First-principles data

When the (100) facet of In₂Sc₃N₅ in C2/m, No. 12 (t_film = 4.7 Å) is calculated with DFT-PBE, the average nearest-neighbor distance is 2.143 Å, the slab thickness between the outermost nuclei is 3.594 Å and the shortest interatomic distance is 2.054 Å.
We ran DFT-PBE on a film, in (111) orientation, of Be₂B (~11 Å thick, outermost Be replaced by Ti) and found that its average nearest-neighbor distance is 2.012 Å, its out-of-plane distance between the outermost atoms is 10.23 Å and its nearest-neighbour separation between a substitutional atom and the host film is 2.163 Å.
When the (010) facet of Ga₂Li₂Se₃S in Cm, No. 8 (t_film = 3.9 Å) is calculated with DFT-PBEsol, the average nearest-neighbor distance is 2.335 Å, the slab thickness between the outermost nuclei is 2.852 Å and the shortest interatomic distance is 2.260 Å.
When a 2D slab of GaInS₂ in R3m, No. 160 (1 layer thick) is calculated with PBE+D3(BJ), the average nearest-neighbor distance is 2.446 Å, the out-of-plane distance between the outermost atoms is 4.942 Å and the unit-cell parameter a is 3.728 Å.